| crystal | theory | remark | result |
|---|---|---|---|
| CoSi/GaSb(001) Schottky junction | r2SCAN with HSE06 band edges | this method failed a lab check: a barrier's change between two contacts on one III–V crystal; this method failed a lab check: a barrier's change between two nitrides or other such compounds on Si or Ge | electron barrier 0.32 eV; hole barrier 0.22 eV |
| Hf2Si on Si(111), with segregated C | r2SCAN with HSE06 band edges | this method failed its lab check | electron barrier 0.55 eV; hole barrier 0.57 eV |
| ErSi on In2AsP(001) | r2SCAN with HSE06 band edges | this method failed a lab check: a barrier's change between two contacts on one III–V crystal; this method failed a lab check: a barrier's change between two nitrides or other such compounds on Si or Ge; 4f levels left out | electron barrier -0.27 eV; hole barrier 1.02 eV |
| Gd3Si5 on 4H-SiC(0001) | r2SCAN with HSE06 band edges | this method failed its lab check; 4f levels left out | electron barrier 1.01 eV; hole barrier 2.13 eV |
| PtBi2/InGaAs2(001) Schottky junction | r2SCAN with HSE06 band edges | this method failed its lab check | electron barrier 0.15 eV; hole barrier 0.37 eV |
| orthorhombic Cu3Sn(001) on top of monoclinic NdSe2(100) | r2SCAN+rVV10 with HSE06 band edges | this method failed a lab check: a barrier's change between two metals on one substrate; 4f levels left out | electron barrier -0.23 eV; hole barrier 0.67 eV |
| Pt2Si/Si(110) Schottky junction, with interfacial Sb | r2SCAN with HSE06 band edges | this method failed its lab check | electron barrier 0.55 eV; hole barrier 0.56 eV |
| Sr5Si3/Si(001) Schottky junction, with interfacial Sb | r2SCAN with HSE06 band edges | this method failed its lab check | electron barrier 0.36 eV; hole barrier 0.76 eV |
| V3Ir/ZnO(000-1) Schottky junction | r2SCAN with HSE06 band edges | this method failed its lab check | electron barrier -0.19 eV; hole barrier 2.69 eV |
| YB12/ZnTe(001) Schottky junction | r2SCAN with HSE06 band edges | this method failed its lab check | electron barrier 0.35 eV; hole barrier 1.61 eV |
| CoSi2/Si(110) Schottky junction, with interfacial O | r2SCAN with HSE06 band edges | this method failed its lab check | electron barrier 0.56 eV; hole barrier 0.56 eV |
| orthorhombic CrB(010) on top of orthorhombic BaI2(100) | r2SCAN+rVV10 with HSE06 band edges | this method failed a lab check: a barrier's change between two metals on one substrate | electron barrier 1.51 eV; hole barrier 2.39 eV |
| monolayer GeSe on Ti3C2Cl2 | r2SCAN+rVV10 with HSE06 band edges | this method failed a lab check: a barrier's change between two contacts, against spectra | electron barrier 1.321 eV; hole barrier 0.549 eV |
| SiC(10−10) (4H type) covered by Rh(001) | r2SCAN+rVV10 with HSE06 band edges | - | electron barrier 1.85 eV |
| I4/mcm W2B(001) on P63/mmc CuAlO2(10-10) | r2SCAN+rVV10 with HSE06 band edges | this method failed a lab check: a barrier's change between two metals on one substrate | electron barrier 1.85 eV; hole barrier 1.65 eV |
| YGe/AlGaN2(0001) Schottky junction | r2SCAN with HSE06 band edges | this method failed its lab check | electron barrier 1.58 eV; hole barrier 2.60 eV |
| hexagonal Pd2Ge(10-10) on top of cubic SrS(100) | r2SCAN+rVV10 with HSE06 band edges | this method failed a lab check: a barrier's change between two metals on one substrate | electron barrier 1.33 eV; hole barrier 2.08 eV |
| monolayer TiS3 on NiSi2(111) | r2SCAN+rVV10 with HSE06 band edges | the sheet didn't stay whole; this method failed a lab check: a barrier's change between two contacts, against spectra | electron barrier 0.303 eV; hole barrier 0.813 eV |
| Er3Si5 on Ga2AsSb(110) | r2SCAN with HSE06 band edges | this method failed a lab check: a barrier's change between two contacts on one III–V crystal; this method failed a lab check: a barrier's change between two nitrides or other such compounds on Si or Ge; 4f levels left out | electron barrier 0.07 eV; hole barrier 0.34 eV |
| Mo3Si/diamond(111) Schottky junction | r2SCAN with HSE06 band edges | this method failed its lab check | electron barrier 4.18 eV; hole barrier 1.12 eV |
| YSe/In2AsP(110) Schottky junction | r2SCAN with HSE06 band edges | this method failed its lab check | electron barrier -0.33 eV; hole barrier 1.08 eV |
| orthorhombic Zr3AlN(010) on top of α-GaGeTe(0001) | r2SCAN+rVV10 with HSE06 band edges | this method failed a lab check: a barrier's change between two metals on one substrate | electron barrier 0.79 eV; hole barrier 0.02 eV |
| hexagonal TaB2(10-11) on top of tetragonal CuGaSe2(101) | r2SCAN+rVV10 with HSE06 band edges | this method failed a lab check: a barrier's change between two metals on one substrate | electron barrier 0.49 eV; hole barrier 0.88 eV |
| 1L SnO on an AuAl2(111) electrode | r2SCAN+rVV10 with HSE06 band edges | the sheet didn't stay whole; this method failed a lab check: a barrier's change between two contacts, against spectra | electron barrier 1.614 eV; hole barrier 2.375 eV |